Simulation summary

- H loss from adsorbed NH3 to give NH2* and H* on Ir(111) after preadsorption of 1.2 C5H5 per nm², 1.61 nm² cell: optB88-vdW//rev-vdW-DF2 (remark: the same calculation in rev-vdW-DF2 missed its lab check on clean surfaces' barriers) activation barrier from the adsorbed reactant 1.25 eV, reverse activation barrier from the separately adsorbed products 0.99 eV